First-principles data

crystal & space group & case & theory & remark & result & expt. \\
\hline
rhombohedral Ru$_3$AlCo$_3$ & #160 & - & PBEsol & not the ground state & density of states within about 0.2 eV of the Fermi level 1.229 states/eV per atom; spin polarisation near the Fermi level -16.71 %; largest spin moment on one atom 1.545 μB & - \\
tetragonal Ca$_2$TaO$_4$ & #139 & - & r2SCAN & - & volume 13.5 Å³ per atom & - \\
cubic TaRu$_3$ & #221 & with the lattice vectors of VRu$_3$ & PET-OMat-S (machine-learned potential) & - & shear modulus (Hill average) 149.4 GPa; Young's modulus (Hill average) 395.0 GPa; elastic constant C11 488.9 GPa; elastic constant C12 309.9 GPa; elastic constant C44 210.6 GPa; Poisson's ratio (Hill average) 0.322 & - \\
orthorhombic In$_2$Ga$_2$PAsSb$_2$ & #38 & with the lattice vectors of Al$_2$In$_2$PAsSb$_2$ & HSE06 & - & calculated band gap 0.21 eV & - \\
Cu2Sb-type MnAlGe & #129 & uniaxially strained by -0.5% along [100] & TASK & - & density of states within about 0.2 eV of the Fermi level 0.411 states/eV per atom; spin polarisation near the Fermi level -27.54 %; largest spin moment on one atom 3.144 μB & unstrained MnAlGe (Cu2Sb type, P4/nmm): ordered moment 1.7 μB (for Mn, M(I) site) \\
α-oxygen (O) & - & -3% biaxial strain parallel to (100) & rVV10 & - & volume 16.8 Å³ per atom & - \\
tetragonal Ti$_2$Co$_4$AgIr & #123 & - & r2SCAN & - & volume 12.5 Å³ per atom & - \\
monoclinic Si$_2$H$_4$O$_2$SSe & #7 & - & rVV10 & - & formation energy -0.48 eV per atom & - \\
monoclinic TiSn$_3$S$_6$Se$_2$ & #5 & +0.8% biaxial strain parallel to (100) & r2SCAN & - & lattice constant a 12.59 Å; lattice constant b 7.453 Å; lattice constant c 7.450 Å; density 4.356 g/cm³; mean distance to the nearest neighbour 2.521 Å; shortest distance from S to its first shell of neighbours 2.395 Å & - \\
tetragonal Co$_9$ZnGa$_2$ & #123 & -4.5% biaxial strain parallel to (001) & r2SCAN & - & density of states within about 0.4 eV of the Fermi level 0.940 states/eV per atom; spin polarisation near the Fermi level -71.94 %; largest spin moment on one atom 1.821 μB & - \\
hexagonal NbTaAl & #194 & - & HSE06 & - & calculated band gap 0.00 eV & - \\
tetragonal Fe$_2$SnSi & #123 & - & MS-B86bl & - & density of states within about 0.2 eV of the Fermi level 0.332 states/eV per atom; mean Fermi velocity 3.619 10⁵ m/s & - \\